DFT results

Compound	Symmetry	Method	Result
PtRhTe3	R-3m	r2SCAN+rVV10	5d orbital population per Pt atom (occupied states) 8.9; barycentre of the filled part of the Pt 5d band referenced to the Fermi energy -3.47 eV; 4d orbital population per Rh atom (occupied states) 8.4; barycentre of the filled part of the Rh 4d band referenced to the Fermi energy -2.59 eV; 5s orbital population per Te atom (occupied states) 1.8; barycentre of the filled part of the Te 5s band referenced to the Fermi energy -11.58 eV
Sc$_{2}$Hf$_{2}$Zr	R-3m	DFT-r2SCAN	3d orbital population per Sc atom (occupied states) 1.8; barycentre of the filled part of the Sc 3d band referenced to the Fermi energy -1.02 eV; 5d orbital population per Hf atom (occupied states) 3.1; barycentre of the filled part of the Hf 5d band referenced to the Fermi energy -1.47 eV; 4d orbital population per Zr atom (occupied states) 3.2; barycentre of the filled part of the Zr 4d band referenced to the Fermi energy -1.23 eV
BaZn$_{2}$GaSn	I4mm	DFT-r2SCAN	4p orbital population per Ga atom (occupied states) 3.1; barycentre of the filled part of the Ga 4p band referenced to the Fermi energy -2.36 eV; 5s orbital population per Sn atom (occupied states) 1.6; barycentre of the filled part of the Sn 5s band referenced to the Fermi energy -7.34 eV; 5p orbital population per Sn atom (occupied states) 3.8; barycentre of the filled part of the Sn 5p band referenced to the Fermi energy -2.31 eV
Mg2IrPt9	P4/mmm	DFT-r2SCAN	5d orbital population per Ir atom (occupied states) 7.9; barycentre of the filled part of the Ir 5d band referenced to the Fermi energy -3.18 eV; 5d orbital population per Pt atom (occupied states) 9.0; barycentre of the filled part of the Pt 5d band referenced to the Fermi energy -3.49 eV
ScZr5Ru6	Cmmm	DFT-r2SCAN	3d orbital population per Sc atom (occupied states) 1.8; barycentre of the filled part of the Sc 3d band referenced to the Fermi energy -2.30 eV; 4d orbital population per Zr atom (occupied states) 2.9; barycentre of the filled part of the Zr 4d band referenced to the Fermi energy -2.76 eV; 4d orbital population per Ru atom (occupied states) 7.4; barycentre of the filled part of the Ru 4d band referenced to the Fermi energy -2.52 eV
Sr$_{2}$Ir$_{2}$Ga$_{2}$B	C2/m	DFT-r2SCAN	5d orbital population per Ir atom (occupied states) 8.1; barycentre of the filled part of the Ir 5d band referenced to the Fermi energy -2.86 eV; 4s orbital population per Ga atom (occupied states) 1.4; barycentre of the filled part of the Ga 4s band referenced to the Fermi energy -6.21 eV; 4p orbital population per Ga atom (occupied states) 2.5; barycentre of the filled part of the Ga 4p band referenced to the Fermi energy -2.27 eV
Y$_{4}$ScIn$_{3}$	R-3m	DFT-r2SCAN	4d orbital population per Y atom (occupied states) 2.1; barycentre of the filled part of the Y 4d band referenced to the Fermi energy -1.58 eV; 3d orbital population per Sc atom (occupied states) 1.7; barycentre of the filled part of the Sc 3d band referenced to the Fermi energy -0.75 eV; 5s orbital population per In atom (occupied states) 1.2; barycentre of the filled part of the In 5s band referenced to the Fermi energy -5.74 eV
Cs$_{3}$Rb$_{4}$KCl$_{8}$	R-3m	r2SCAN+rVV10	3p orbital population per Cl atom (occupied states) 5.8; band center ε_3p − E$_{VBM}$ of occupied Cl states -0.33 eV
La$_{3}$RuSi$_{2}$	Pnma	DFT-r2SCAN	3p orbital population per Si atom (occupied states) 2.9; barycentre of the filled part of the Si 3p band referenced to the Fermi energy -1.89 eV
C10H11N3O3	Cc	r2SCAN+rVV10	2p orbital population per N atom (occupied states) 3.2; band center ε_2p − E$_{VBM}$ of occupied N states -5.13 eV
KBiSn$_{2}$F$_{8}$	P2/m	r2SCAN+rVV10	3p orbital population per K atom (occupied states) 6.0; band center ε_3p − E$_{VBM}$ of occupied K states -11.96 eV; 6s orbital population per Bi atom (occupied states) 1.9; band center ε_6s − E$_{VBM}$ of occupied Bi states -9.02 eV; 6p orbital population per Bi atom (occupied states) 1.0; band center ε_6p − E$_{VBM}$ of occupied Bi states -5.57 eV
CsLuNiSe$_{3}$	P2$_{1}$/m	r2SCAN+rVV10	5p orbital population per Cs atom (occupied states) 6.0; band center ε_5p − E$_{VBM}$ of occupied Cs states -8.53 eV; 5d orbital population per Lu atom (occupied states) 1.9; 4f orbital population per Lu atom (occupied states) 14; band center ε_4f − E$_{VBM}$ of occupied Lu states -4.41 eV; 3d orbital population per Ni atom (occupied states) 8.6